First-principles data

| Formula | Case | Functional | Remark | Result |
|---|---|---|---|---|
| wurtzite-structure GaN with 8.33% of its cation sites occupied by Lu | (0001) film at 0% biaxial strain, one quasi-random Ga44Lu4N48 cell | r²SCAN+rVV10 | - | cell volume normalized per cation site 23.38 Å³; unit-cell c/a ratio 1.616; internal parameter u averaged over the cell 0.3788; σ∥ (mean in-plane stress, tensile positive) 0.0 GPa |
| TiN(111), with a full layer of O in the places of the next N, and H on one O in three, carrying the product of O-H* + RuCp2 → O-Ru(C5H5)* + CpH | H2 adsorbed, 0.93 nm² cell | rev-vdW-DF2//r²SCAN+rVV10 | not checked against measurements | molecular ΔE_ads (negative for binding) -0.11 eV |